Computed values

| crystal | theory | remark | work of separation [J/m²] |
|---|---|---|---|
| hexagonal C(0001)/orthorhombic AlGaN$_{2}$(010) [wurtzite (10-10)] interface | r2SCAN+rVV10 | this method failed a lab check: work of separation | 0.40 |